Calculated properties

Within DFT-r2SCAN, KIn₂Sn₂ [I4/mmm] is found to have a width of the hyperbolic range of photon energy of 1.09 eV, a chroma C* of 9, a lightness L* of 72, a redness a* of -1, a yellowness b* of -9 and a least plasma energy over polarisations of 1.92 eV.